- titanium (P6_3/mmc, hexagonal), unsupported (0001) film with a thickness of 1.16 nm, made, 5-atomic-layer-thick film: RPBE on rescaled r2SCAN geometries (remark: not checked against measurements) excess energy over the bulk crystal (0 K) 0.340 eV/atom, excess energy per nominal surface area (0 K) 1.79 J/m²
- niobium disilicide (P6_222, hexagonal), free-standing [0001] nanowire (d = 0.48 nm), Nb3Si5 per period, 8 atoms in total: r2SCAN (remark: not checked against measurements; partly reconstructed from the ideal cut) excess energy over the bulk crystal (0 K, surplus atoms referred to Nb metal) 1.534 eV/atom, excess energy per nominal surface area (0 K, surplus atoms referred to Nb metal) 2.00 J/m²